- low-density non-crystalline InGaZnO₄ (mass density 5.24 g/cm³), O atom (neighbours Zn at 1.91 Å (which has 4 O), Zn at 1.97 Å (4 O), In at 2.11 Å (6 O)), defect-free, quenched sample 3, 1 eV broadening, energy scale calibrated to ZnO's measured peak: r2SCAN with half a core hole (remark: not checked against measurements; a learned potential made the glass) peak cross-section of the O K-edge absorption (1st of 4 peaks) 1.00 Mb, peak cross-section of the O K-edge absorption (2nd of 4 peaks) 0.99 Mb, peak cross-section of the O K-edge absorption (3rd of 4 peaks) 0.73 Mb, peak cross-section of the O K-edge absorption (4th of 4 peaks) 0.42 Mb